First-principles data

- monoclinic zirconia, Nb<sub>Zr</sub>-N<sub>O</sub>, charge +1, spin 1/2, on the O site with 3 Zr at a mean 2.09 Å, about C1 symmetry, nucleus: Zr with 6 O at 2.06 to 2.25 Å and 1 N at 2.19 Å, 2.19 Å from the atom with the most spin: DD-PBE0 on HSE06 geometries (remark: hardly checked against measurements for such a metal; this charge is never the stable one; the isotropic part is numerically unsure by about 3 MHz; the isotropic part lacks core polarization) ⁹¹Zr isotropic hyperfine coupling constant 11.1 MHz
- wurtzite zinc oxide in P6<sub>3</sub>mc, Bi<sub>Zn</sub> defect, charge +2, spin 1/2, about C3v symmetry, nucleus: Zn with 4 O at 1.92 to 2.05 Å, 2.05 Å from the atom with the most spin, mean of 6 alike: DD-PBE0 on HSE06 geometries C<sub>Q</sub>(⁶⁷Zn) 20.0 MHz, local spin population from Voronoi analysis 0.002 electrons
- amorphous In-Zn mixed oxide with a molar In-to-Zn ratio of 2:1, O atom (bonded to 3 In and 1 Zn; 3.06 Å from the defect) at an O vacancy holding two H (charge 0; as two H on metals; the missing O was bonded to 3 In and 1 Zn; nearest metals In at 2.0 Å, In at 2.1 Å, In at 2.4 Å, Zn at 2.7 Å and In at 3.3 Å): r2SCAN (remark: such values missed their lab check; a learned potential made the glass) oxygen-17 quadrupolar coupling C_Q -3.51 MHz, EFG asymmetry parameter η 0.36
- zinc-blende ZnS (110) carrying a H<sub>2</sub>S per top Zn, a third of them as dissociated SH and H, etch step *Zn + *SH + HF(g) + H2O(g) → *Zn-F + H2O(g) + H2S(g) (HF turning SH into H2S, with H2O as the proton's relay), periodic surface cell, 1.22 nm² in area: rev-vdW-DF2//r2SCAN+rVV10 (remark: not checked against measurements; a lower path may exist; the product is barely a minimum; the reference surface relaxed to a lower form) reverse barrier from the adsorbed products 0.00 eV
- gas-phase reaction TaCl<sub>5</sub> + PH<sub>3</sub> → Ta(PH<sub>2</sub>)Cl<sub>4</sub> + HCl: PBE0-D3(BJ)//ωB97X-D3(BJ) (remark: the same calculation in ωB97M-V missed its lab check on transition metals' reaction enthalpies) heat of reaction ΔH at 298 K 76.7 kJ/mol
- shorted capacitor of polar (Pca21) Hf0.5Zr0.5O2 (001) on Ti-ended TiN(111) and under Au(111), 8 cation planes thick, ordered alloy, rock-salt TiN and fcc Au strained to fit the film, abrupt single-domain model, polarization counted from cubic fluorite, at the top electrode: PBEsol with a finer k-mesh on r2SCAN+rVV10 geometries (remark: the same calculation in r2SCAN+rVV10 missed its lab check; an electrode reconstructed; includes any change in the interface's bonding) Φ<sub>n</sub>(P away from electrode) − Φ<sub>n</sub>(P toward electrode) -1.04 eV
- SiH<sub>2</sub>Cl<sub>2</sub> on amorphous Ta<sub>2</sub>O<sub>5</sub> with 4.7 OH/nm², molecularly adsorbed at 0.79 per nm²: ωB97M-V//r2SCAN+rVV10 (remark: not checked against measurements; one small patch, and a learned potential made the glass; the surface is metastable, as it has a lower form; at best metastable, as a reacted form is lower in r2SCAN+rVV10) adsorption energy, negative when adsorption is favourable -0.96 eV
- free-standing rutile (P42/mnm) TiO<sub>2</sub>(110) slab with 4 cation layers, 1 O per face swapped for 2 Cl each, both faces, 2×1 cell of area 38 Å²: PBEsol on r2SCAN+rVV10 geometries (remark: not checked against measurements) E<sub>surf</sub> (mean of both faces, relative to the crystal and free HCl and H2O at 0 K) 0.26 J m-2, ΔE per O → 2 Cl exchange vs. the bare slab (HCl in, H<sub>2</sub>O out, negative if favorable) -0.639 eV, abs(E<sub>vac</sub>(top face) − E<sub>vac</sub>(bottom face)) 0.00 eV
- trigonal Te in P3121, Bi on Te's site: HSE06 (remark: this method missed its lab check) upper limit of the stable charge-state range 0.00 e, minimum stable charge state -1 e
- product complex of the gas-phase ligand exchange Hf(N(CH3)2)3Cp + AlCl3 → Hf(N(CH3)2)2CpCl + Al(N(CH3)2)Cl2, total electron spin 0: PBE0-D3(BJ)//ωB97X-D3(BJ) (remark: not checked against measurements) ΔH(298 K) relative to separated reactants -244.8 kJ/mol
- tantalum diboride (TaB<sub>2</sub>) in P6/mmm, F interstitial migration: r2SCAN (remark: not checked against measurements; the real crystal is probably full of vacancies, unlike this ideal one) classical energy barrier to three-dimensional migration (no ZPE) 1.11 eV, activation barrier for 3D migration including zero-point vibrational energy 1.09 eV
- Al(iPr-amd)(CH3)2 adsorbed on Al/Cu-terminated η2-CuAl(001) (axes b < c < a), iPr-amd: N,N'-diisopropylacetamidinate: detailed balance with unit sticking on r2SCAN+rVV10//rev-vdW-DF2 (remark: the same calculation in rev-vdW-DF2 missed its lab check on binding energies) log10(k<sub>des</sub>/s⁻¹) at 200 °C 8.4, log10(k<sub>des</sub>/s⁻¹) at 300 °C 10.8, log10(k<sub>des</sub>/s⁻¹) at 400 °C 12.4
- hexagonal MoTe<sub>2</sub> (2H, P63/mmc) with 6.25% F occupancy of the Te site (1.6×10²¹ F atoms/cm³), bulk, neutral dopants in a periodic supercell, pristine r2SCAN+rVV10 lattice constants, 3m site symmetry, SOC neglected: LAK on r2SCAN+rVV10 geometries (remark: not checked against measurements; another form is close in energy, and other methods may prefer it; one dopant per cell can't show mixed charge states) free carriers per dopant in the host bands 0.00
- Ru(EtCp)2 on bare Rh(111), molecularly adsorbed at 1.01 per nm²: r2SCAN+rVV10 (remark: partly dissociated, with a bond stretched by over 18%) largest Δr(Ru–C) upon adsorption 2.662 Å, maximum change in C–C bond length upon adsorption 0.059 Å, largest Δr(C–H) upon adsorption 0.057 Å
- dissociation of adsorbed Si<sub>3</sub>H<sub>8</sub> into SiH<sub>3</sub>SiH<sub>2</sub>SiH<sub>2</sub>* and H* on the Co/Si-terminated (100) surface of CoSi at an EtCp precoverage of 1.9 nm⁻², slab area 1.56 × 10⁻¹⁴ cm² per cell: optB88-vdW//rev-vdW-DF2 (remark: the same calculation in rev-vdW-DF2 missed its lab check on clean surfaces' barriers; it may split as it lands; the barrier may be too low, as DFT didn't follow the whole path) reaction barrier measured from the adsorbed reactant 0.48 eV
- reaction NH<sub>3</sub>* → NH<sub>2</sub>* + H* on Ir(211) precovered with 1.6 hfac per nm², 1.82 nm² cell, hfac: hexafluoroacetylacetonate: RPBE//rev-vdW-DF2 reaction barrier measured from the adsorbed reactant 1.21 eV, transition-state energy relative to the separately adsorbed products 1.44 eV
- hydroxyl-covered monoclinic HfO<sub>2</sub>(-111) with OH densities of 2.3 nm⁻² (terminal) and 2.3 nm⁻² (bridging), C atom (in C12H30N4W; bonded to N and 3 C; C-N 1.51 Å, C-C 1.53 to 1.54 Å) of reacted W(NtBu)2(NMe2)2 (turned into C12H31N4OW (with OH from the slab, on Hf and O)), at a coverage of 0.57/nm²: HSE06 ΔSCF on r2SCAN+rVV10 geometries (remark: its lab check passed, but had no case like this; other products may be lower) C 1s core ionization energy (relative to the vacuum level of the surface with no adsorbate, calibrated using one experimental peak) 290.66 eV
- aluminum (Al) in Fm-3m, randomly distributed substitutional Mo on Al sites, defect-to-lattice-site ratio 2.9:100: r2SCAN on PBEsol geometries approximate relative contribution of aluminum to the PDOS at E<sub>F</sub> 72 %, approximate relative contribution of molybdenum to the PDOS at E<sub>F</sub> 28 %
- gaseous Ti(NMe2)3(O2CH), name: tris(dimethylamido)(formato)titanium: ωB97X-D3(BJ) zero-point energy 7.386 eV
- bare C54-TiSi2(001), Cl atom (in Cl3W; bonded to W) of reacted WCl6 (split into Cl3W (on Si and Ti) and 3 × Cl (on Ti)), coverage 0.64 per nm²: r2SCAN on r2SCAN+rVV10 geometries (remark: the thin slab distorts; the surface is metastable, as it has a lower form; other products may be lower; a charge-transfer final state, so the main line may lie higher) Bader charge of Cl with the core hole (hole charge included) 0.03 e, extra electrons in the adsorbate's Bader volumes with the core hole relative to the ground state (overestimate of charge transfer) 0.91
- hydrogen-terminated silicon (111) with one Si-H bond per top-layer atom, etch step (*Si)3Si• + ClF3(g) → (*Si)3SiF + ClF2(g) (the dangling bond taking F from ClF3), simulation box with 1.15 nm² in-plane area: r2SCAN+rVV10 (remark: not checked against measurements; a structure isn't fully relaxed; other bonds change too) ΔE<sub>rxn</sub> with reactants and products at infinite separation -3.73 eV
- Al at the Ir/TaN coincidence phase boundary, (111) plane of Ir against the N-terminated (0001) plane of WC-type TaN, one impurity atom per 1.02 nm², near-coincidence match of 16:13 surface cells, in-plane rotation 13.9°, misfit accommodated by straining TaN 2.7% and 2.7%: r2SCAN (remark: not checked against measurements; an idealized interface, with no sites tried inside the TaN) E<sub>seg</sub> at the most favorable segregation site, relative to a substitutional site in bulk Ir (negative if bound) -0.89 eV
- Zr diffusion along the Σ3 (111)[1-10] symmetric tilt grain boundary in fcc Cu: r2SCAN (remark: this method missed its lab check) migration energy of the Zr–vacancy pair on Cu sites along [1-10] 0.69 eV, migration energy of the Zr–vacancy pair on Cu sites along [11-2] 0.69 eV
- CH<sub>3</sub> on Si-terminated CoSi<sub>2</sub>(111) with 1.3 iPr-amd nm⁻² preadsorbed, 1.49 nm² cell, iPr-amd: N,N'-diisopropylacetamidinate: rev-vdW-DF2 (remark: this method missed its lab check on clean surfaces) surface binding energy of the adsorbate, E<sub>b</sub> (negative if bound) -2.25 eV